Crystal & Symmetry & Case & Method & Result \\
\hline
hexagonal ordered Mg0.5Zn0.5O & P-6m2, #187 & ε_biax = -2% in the (0001) plane & PBEsol & average electron effective mass 0.25 m_e \\
NaHF2 & R-3m & - & PBEsol & shear modulus (VRH average) 10.70 GPa; Young's modulus E in the Hill approximation 29.13 GPa; C11 45.08 GPa; C12 18.78 GPa; C13 28.55 GPa \\
tetragonal Ni2ScSi2 & I4/mmm, #139 & - & LDA & V/N 13.2 A^3/atom \\
ZrGeC2 & P3m1 & - & LDA & calculated E_gap 1.12 eV \\